DFT (LDA) gives hcp Ti (+2.4% biaxial (0001) strain at constant perpendicular cell length) a lowest Γ-point phonon frequency excluding acoustic modes (imaginary reported as negative) of 121.8 cm⁻¹.
SevenNet-l3i5 (machine-learned potential) gives trigonal ScYLa2O6 (P3m1) a lowest Γ-point phonon frequency excluding acoustic modes (imaginary reported as negative) of 50.74 cm⁻¹.
DFT-PBEsol predicts that rhombohedral CdBaF2Cl2 (R-3m) has a lowest Γ-point phonon frequency excluding acoustic modes (imaginary reported as negative) of -140.5 cm⁻¹.
PET-OMat-S (machine-learned potential) gives tetragonal GeAs2S2Te2 (I-4m2) a lowest Γ-point phonon frequency excluding acoustic modes (imaginary reported as negative) of -223.5 cm⁻¹.
vdW-DF-cx gives HfPN3 (Amm2) a lowest Γ-point phonon frequency excluding acoustic modes (imaginary reported as negative) of -69.22 cm⁻¹.
DFT-PBEsol predicts that ScInAl2N4 (P3m1) has a lowest Γ-point phonon frequency excluding acoustic modes (imaginary reported as negative) of 74.71 cm⁻¹, an average ε∞ of 5.966 and a zero-frequency electronic refractive index (directional average) of 2.443.
optB88-vdW predicts that t-Te (+1.5% [1-100]/[0001] shear strain) has a lowest Γ-point phonon frequency excluding acoustic modes (imaginary reported as negative) of 65.01 cm⁻¹.
SevenNet-0 (machine-learned potential) predicts that trigonal CaSr2O3 (P-3m1) (biaxially strained by -1.2% in the (0001) plane) has a lowest Γ-point phonon frequency excluding acoustic modes (imaginary reported as negative) of 92.62 cm⁻¹.
DFT (LDA) predicts that tetragonal WO3 (P4/nmm) has a lowest Γ-point phonon frequency excluding acoustic modes (imaginary reported as negative) of -143.9 cm⁻¹.
EAM (force field) gives NiCu2Al2 (R3m) (remark: doubtful: it relaxed to a cell whose proportions differ from the given one's by over 8%) a lowest Γ-point phonon frequency excluding acoustic modes (imaginary reported as negative) of 47.71 cm⁻¹.
DFT-PBE gives tetragonal ScSi2TaO8 (I-4m2) a lowest Γ-point phonon frequency excluding acoustic modes (imaginary reported as negative) of 143.1 cm⁻¹.
SevenNet-0+D3(BJ) (machine-learned potential) gives rhombohedral Mg2GeSnO6 (R3) a lowest Γ-point phonon frequency excluding acoustic modes (imaginary reported as negative) of 162.9 cm⁻¹.
SevenNet-l3i5 (machine-learned potential) gives hexagonal ZnCr4SiC2 (P-6m2) a lowest Γ-point phonon frequency excluding acoustic modes (imaginary reported as negative) of 58.29 cm⁻¹.
PET-OMat-S (machine-learned potential) gives WMoCo6 (P-6m2) a lowest Γ-point phonon frequency excluding acoustic modes (imaginary reported as negative) of 119.6 cm⁻¹.
DFT-PBE predicts that InN has a lowest Γ-point phonon frequency excluding acoustic modes (imaginary reported as negative) of 83.51 cm⁻¹.
DFT-PBEsol gives orthorhombic Zn2MgTe3 (Imm2) (biaxially strained by +2% in the (001) plane) a lowest Γ-point phonon frequency excluding acoustic modes (imaginary reported as negative) of 51.22 cm⁻¹.
MACE-MPA-0 (machine-learned potential) predicts that hexagonal SnIn (P6_3/mmc) (biaxially strained by +0.5% in the (11-20) plane) has a lowest Γ-point phonon frequency excluding acoustic modes (imaginary reported as negative) of 61.46 cm⁻¹.
PBE+D3(BJ) predicts that trigonal ZrHfSe4 (P-3m1) (biaxially strained by +0.75% in the (0001) plane) has a lowest Γ-point phonon frequency excluding acoustic modes (imaginary reported as negative) of 26.50 cm⁻¹.
PET-OMat-S (machine-learned potential) gives orthorhombic Mo2HfZrSi4 (Pmm2) a lowest Γ-point phonon frequency excluding acoustic modes (imaginary reported as negative) of 49.64 cm⁻¹.
SevenNet-0 (machine-learned potential) predicts that Hg2AsCl (P3m1) has a lowest Γ-point phonon frequency excluding acoustic modes (imaginary reported as negative) of -70.68 cm⁻¹.
PET-OMAD-S (machine-learned potential) gives orthorhombic Ti3HfSi2Ge2 (Pmm2) a lowest Γ-point phonon frequency excluding acoustic modes (imaginary reported as negative) of 56.05 cm⁻¹.
MACE-MPA-0 (machine-learned potential) gives rhombohedral ScInO3 (R32) a lowest Γ-point phonon frequency excluding acoustic modes (imaginary reported as negative) of 147.2 cm⁻¹.
PET-OMAD-S (machine-learned potential) gives trigonal Zn2Cd2S3Se (P3m1) a lowest Γ-point phonon frequency excluding acoustic modes (imaginary reported as negative) of 35.59 cm⁻¹.
Stillinger-Weber (force field) gives trigonal Zn3CdS3Se (P3m1) (+4.5% biaxial (0001) strain at constant perpendicular cell length) a lowest Γ-point phonon frequency excluding acoustic modes (imaginary reported as negative) of 48.87 cm⁻¹.
PET-OMat-S (machine-learned potential) gives L10 CuNi a lowest Γ-point phonon frequency excluding acoustic modes (imaginary reported as negative) of 198.4 cm⁻¹.
Stillinger-Weber (force field) gives Cd2HgS2Se (P3m1) (+1.6% biaxial strain in the (0001) plane, other dimensions held) a lowest Γ-point phonon frequency excluding acoustic modes (imaginary reported as negative) of 54.41 cm⁻¹.
PET-OMAD-S (machine-learned potential) gives trigonal ZrSi3Ge4 (P3m1) a lowest Γ-point phonon frequency excluding acoustic modes (imaginary reported as negative) of -37.28 cm⁻¹.
GFN1-xTB (tight binding) gives Si-II (+2.4% [110] uniaxial strain) a lowest Γ-point phonon frequency excluding acoustic modes (imaginary reported as negative) of 124.1 cm⁻¹.
MACE-MPA-0 (machine-learned potential) gives trigonal ZnMgSe2 (P3m1) a lowest Γ-point phonon frequency excluding acoustic modes (imaginary reported as negative) of 31.07 cm⁻¹.
MACE-MPA-0 (machine-learned potential) predicts that TiCu (R-3m) has a lowest Γ-point phonon frequency excluding acoustic modes (imaginary reported as negative) of 116.5 cm⁻¹.
PET-OMat-S (machine-learned potential) predicts that hexagonal Be3Na2S4 (P-6m2) has a lowest Γ-point phonon frequency excluding acoustic modes (imaginary reported as negative) of 53.64 cm⁻¹.
DFT-PBEsol gives hexagonal ScTlS2 (P6_3/mmc) a lowest Γ-point phonon frequency excluding acoustic modes (imaginary reported as negative) of 35.07 cm⁻¹, an average ε∞ of 9.387 and a zero-frequency electronic refractive index (directional average) of 3.064.